{"formula": "fluorinated monoclinic ZrO2(001), with 7.5 bridging F per nm²", "case": "recoil ejection of F from the surface, single trajectory, topmost F bonded to 2 Zr atoms of the slab and given 8.43 eV of kinetic energy along the outward normal, 1.07 nm² supercell, T = 0 K", "xc": "r2SCAN molecular dynamics", "remark": "the fragment may still share charge with the slab where its flight was stopped", "highest force resisting the escape of F from the surface [eV/Å]": 3.22, "upward displacement of the F atom at maximum force [Å]": 0.80, "polar ejection angle θ as the F clears the surface [degrees]": 8, "tangential kinetic energy of the fluorine atom as it breaks free of the surface [eV]": 0.04, "slab kinetic energy as the F atom clears the surface [eV]": 0.39, "maximum slab-atom displacement d_max as the F clears the surface [Å]": 0.41}